{"formula": "C9H13ClN2O2", "sg": "P-1", "xc": "r2SCAN+rVV10", "mean Bader charge (C) [e]": 0.16, "mean Bader charge (H) [e]": 0.35, "mean Bader charge (O) [e]": -1.25, "mean Bader charge (N) [e]": -1.35, "mean Bader charge (Cl) [e]": -0.76}
{"formula": "Ca2CuAl4Ge2", "sg": "I4/mmm", "xc": "DFT (r2SCAN)", "mean Bader charge (Ca) [e]": 1.31, "mean Bader charge (Cu) [e]": -3.15, "mean Bader charge (Al) [e]": 1.31, "mean Bader charge (Ge) [e]": -2.37}
{"formula": "La6Mg2ON", "sg": "Fm-3m", "xc": "r2SCAN+rVV10", "mean Bader charge (La) [e]": 0.83, "mean Bader charge (Mg) [e]": -0.80, "mean Bader charge (O) [e]": -1.48, "mean Bader charge (N) [e]": -1.87}
{"formula": "Zn2SnS4", "sg": "I-42m", "xc": "DFT (r2SCAN)", "mean Bader charge (Zn) [e]": 0.96, "mean Bader charge (Sn) [e]": 1.60, "mean Bader charge (S) [e]": -0.88}
{"formula": "LaMg3Si2", "sg": "C2/m", "xc": "DFT (r2SCAN)", "mean Bader charge (La) [e]": 1.41, "mean Bader charge (Mg) [e]": 1.43, "mean Bader charge (Si) [e]": -2.85}
{"formula": "Ba2LaAsO6", "sg": "Fm-3m", "xc": "DFT (r2SCAN)", "mean Bader charge (Ba) [e]": 1.58, "mean Bader charge (La) [e]": 2.07, "mean Bader charge (As) [e]": 2.83, "mean Bader charge (O) [e]": -1.34}
{"formula": "W3CoB3", "sg": "Cmcm", "xc": "DFT (r2SCAN)", "mean Bader charge (W) [e]": 0.88, "mean Bader charge (Co) [e]": -0.26, "mean Bader charge (B) [e]": -0.79}
{"formula": "Nb2WZn", "sg": "P4/mmm", "xc": "DFT (r2SCAN)", "mean Bader charge (Nb) [e]": 0.72, "mean Bader charge (W) [e]": -0.75, "mean Bader charge (Zn) [e]": -0.69}
{"formula": "Sr5CaS6", "sg": "C2/m", "xc": "r2SCAN+rVV10", "mean Bader charge (Sr) [e]": 1.52, "mean Bader charge (Ca) [e]": 1.54, "mean Bader charge (S) [e]": -1.52}
{"formula": "Ac(SeO3)Cl", "sg": "Pnma", "xc": "DFT (r2SCAN)", "mean Bader charge (Ac) [e]": 2.39, "mean Bader charge (Se) [e]": 2.10, "mean Bader charge (Cl) [e]": -0.80, "mean Bader charge (O) [e]": -1.23}
{"formula": "Zr2Pt4Zn3", "sg": "C2/m", "xc": "DFT (r2SCAN)", "mean Bader charge (Zr) [e]": 1.79, "mean Bader charge (Pt) [e]": -1.11, "mean Bader charge (Zn) [e]": 0.28}
{"formula": "CuGaTeS", "sg": "Cc", "xc": "DFT (r2SCAN)", "mean Bader charge (Cu) [e]": 0.39, "mean Bader charge (Ga) [e]": 0.98, "mean Bader charge (Te) [e]": -0.47, "mean Bader charge (S) [e]": -0.90}
{"formula": "Re3Pd", "sg": "P63/mmc", "xc": "DFT (r2SCAN)", "mean Bader charge (Re) [e]": 0.19, "mean Bader charge (Pd) [e]": -0.58}
{"formula": "Ni2GaSi3", "sg": "C2221", "xc": "DFT (r2SCAN)", "mean Bader charge (Ni) [e]": -0.70, "mean Bader charge (Ga) [e]": 0.53, "mean Bader charge (Si) [e]": 0.29}
{"formula": "Pd5InGe", "sg": "P4/mmm", "xc": "DFT (r2SCAN)", "mean Bader charge (Pd) [e]": -0.27, "mean Bader charge (In) [e]": 0.84, "mean Bader charge (Ge) [e]": 0.52}
{"formula": "La3AgO", "sg": "Cmcm", "xc": "r2SCAN+rVV10", "mean Bader charge (La) [e]": 1.01, "mean Bader charge (Ag) [e]": -1.59, "mean Bader charge (O) [e]": -1.45}